DFT results

Within r2SCAN meta-GGA, LaMgAl intermetallic [Imma, No. 74] is found to have a nearest neighbours (Mg–Mg) of 2.93 Å, a nearest neighbours (Mg–Al) of 2.97 Å and a nearest neighbours (La–Al) of 3.37 Å.
Within r2SCAN+rVV10, C12H14O2S [P21, No. 4] is found to have a nearest neighbours (C–H) of 1.08 Å, a nearest neighbours (C–O) of 1.22 Å, a nearest neighbours (C–C) of 1.38 Å and a nearest neighbours (O–S) of 1.50 Å.
Within r2SCAN meta-GGA, rubidium copper tin fluoride (RbCu2SnF8) [P-1, No. 2] is found to have a nearest neighbours (Cu–F) of 1.95 Å, a nearest neighbours (Sn–F) of 1.97 Å and a nearest neighbours (Rb–F) of 2.81 Å.
iron gallium germanide (Fe8GaGe2) [Immm, No. 71] was studied in r2SCAN meta-GGA, where its nearest neighbours (Fe–Ge) equals 2.46 Å, its nearest neighbours (Fe–Fe) equals 2.52 Å and its nearest neighbours (Fe–Ga) equals 2.53 Å.
Cs2PbMnF6 [Fm-3m] was studied in r2SCAN+U, where its nearest neighbours (Mn–F) equals 2.13 Å, its nearest neighbours (Pb–F) equals 2.44 Å and its nearest neighbours (Cs–F) equals 3.23 Å.
YAc2MoO6 [P21/c] was studied in r2SCAN+U, where its nearest neighbours (Mo–O) equals 2.14 Å, its nearest neighbours (Y–O) equals 2.24 Å and its nearest neighbours (Ac–O) equals 2.49 Å.
Ta3Ru5 intermetallic [Pbam, No. 55] was studied in r2SCAN meta-GGA, where its nearest neighbours (Ta–Ru) equals 2.57 Å.
calcium palladium copper germanide (Ca2PdCu3Ge4) [P-4m2, No. 115] was studied in r2SCAN meta-GGA, where its nearest neighbours (Cu–Ge) equals 2.39 Å, its nearest neighbours (Pd–Ge) equals 2.48 Å and its nearest neighbours (Ca–Ge) equals 3.19 Å.
barium silver selenide (BaAg2Se2) [I4/mmm, No. 139] was studied in r2SCAN+rVV10, where its nearest neighbours (Ag–Se) equals 2.76 Å and its nearest neighbours (Ba–Se) equals 3.41 Å.
Within r2SCAN meta-GGA, Na2Tl2PdO6 [C2/m] is found to have a nearest neighbours (Pd–O) of 2.00 Å, a nearest neighbours (Tl–O) of 2.27 Å and a nearest neighbours (Na–O) of 2.36 Å.
Ce2PrNd3N6 [C2/m] was studied in r2SCAN meta-GGA, where its nearest neighbours (Ce–N) equals 2.51 Å, its nearest neighbours (Nd–N) equals 2.53 Å and its nearest neighbours (Pr–N) equals 2.59 Å.
V4MnRu3 intermetallic [P4/mmm, No. 123] was studied in r2SCAN meta-GGA, where its nearest neighbours (V–Mn) equals 2.56 Å and its nearest neighbours (V–Ru) equals 2.58 Å.
Within r2SCAN meta-GGA, Nb2Co3B2 [C2/m] is found to have a nearest neighbours (Co–B) of 2.09 Å and a nearest neighbours (Nb–B) of 2.39 Å.
CeHgF6 [Fm-3m] was studied in r2SCAN meta-GGA, where its nearest neighbours (Ce–F) equals 2.16 Å and its nearest neighbours (Hg–F) equals 2.28 Å.
Sc2TaPd9 [P4/mmm] was studied in r2SCAN meta-GGA, where its nearest neighbours (Pd–Pd) equals 2.74 Å, its nearest neighbours (Ta–Pd) equals 2.74 Å and its nearest neighbours (Sc–Pd) equals 2.76 Å.
Ca2Pd4GeSb3 [P-4m2] was studied in r2SCAN meta-GGA, where its nearest neighbours (Pd–Sb) equals 2.59 Å, its nearest neighbours (Pd–Ge) equals 2.62 Å and its nearest neighbours (Ca–Sb) equals 3.38 Å.